DFT results

Within TM, the Cs2SnCl2At2(100) surface in I4/mmm, tetragonal (5.6 Å thick film) (remark: doubtful: it includes the strain energy of another functional's geometry) is found to have a surface formation energy of 0.15 J/m2. A (001) slab of scandium tin telluride ScSnTe in P4/nmm, tetragonal (8.8 Å thick film) was studied in PET-MAD-S 1.6 (machine-learned potential), where its surface formation energy equals 0.38 J/m2. Within PET-OMat-S (machine-learned potential), the Hf-Mn compound HfMn in Fd-3m, cubic is found to have a ΔHf of -0.20 eV atom⁻¹. A (11-20) slab of lanthanum ruthenium aluminum oxide La2RuAlO6 in R-3, rhombohedral (8.3 Å thick film) was studied in DFT-HSE06, where its total magnetic moment per atom equals 0.10 μB/atom.